GGA-PBEsol gives SnHfSr2O6 (space group No. 87) (ε_biax = -0.5% in the (001) plane) an E_strained − E_unstrained of 0.732 meV atom⁻¹ and an average of the two in-plane principal stresses (tension taken as positive) of -1.508 GPa.
GGA-PBE gives ordered Mg0.2Cd0.4Zn0.4O (space group No. 12) (-0.75% strain applied along the [100] axis) an E_strained − E_unstrained of 0.325 meV atom⁻¹ and a uniaxial stress (+ tensile, − compressive) of -1.089 GPa.
LDA predicts that a freestanding sheet of ordered In0.5Ga0.5Se (biaxially strained in plane by +4%) has an E_strained − E_unstrained of 24.83 meV atom⁻¹ and an average in-plane stress (tensile positive) of 2.850 N/m.
GGA-PBE predicts that AgCs2SbI6 (space group No. 123) (-2.25% strain along [110], no Poisson relaxation) has an E_strained − E_unstrained of 2.229 meV atom⁻¹ and a uniaxial stress (+ tensile, − compressive) of -0.708 GPa.
LDA gives TiSiN2O (space group No. 4) (ε_biax = +1.5% in the (001) plane) an E_strained − E_unstrained of 3.095 meV atom⁻¹ and an average of the two in-plane principal stresses (tension taken as positive) of 2.564 GPa.
PET-OMat-S (machine-learned potential) predicts that TiWZn6 (space group P4/mmm) (+3% biaxial strain in the (001) plane) has an E_strained − E_unstrained of 14.03 meV atom⁻¹ and an average of the two in-plane principal stresses (tension taken as positive) of 4.712 GPa.
GGA-PBE gives a freestanding sheet of MoS2 (biaxially strained in plane by +3.6%) an E_strained − E_unstrained of 36.17 meV atom⁻¹ and an average in-plane stress (tensile positive) of 5.147 N/m.
PET-MAD-S 1.6 (machine-learned potential) gives MoW2HfN4 (space group No. 156) (sheared by +3% between the [1-100] and [11-20] axes) an E_strained − E_unstrained of 3.969 meV atom⁻¹ and a shear component of the stress tensor of 4.214 GPa.
PET-OMat-S (machine-learned potential) gives wurtzite CdSe (space group P63mc) (+1.5% shear strain between [11-20] and [1-100]) an E_strained − E_unstrained of 0.310 meV atom⁻¹ and a shear component of the stress tensor of 0.224 GPa.
MACE-MPA-0 (machine-learned potential) gives HfSrO3 (space group No. 63) (+1% strain along [100], no Poisson relaxation) an E_strained − E_unstrained of 1.214 meV atom⁻¹ and a uniaxial stress (+ tensile, − compressive) of 2.755 GPa.
GGA-PBE predicts that ordered CdS0.25Se0.5Te0.25 (space group No. 156) (ε_biax = -0.5% in the (0001) plane) has an E_strained − E_unstrained of 0.435 meV atom⁻¹ and an average of the two in-plane principal stresses (tension taken as positive) of -0.380 GPa.
PET-OMat-S (machine-learned potential) gives wurtzite CdTe (ε_biax = +1% in the (0001) plane) an E_strained − E_unstrained of 1.435 meV atom⁻¹ and an average of the two in-plane principal stresses (tension taken as positive) of 0.627 GPa.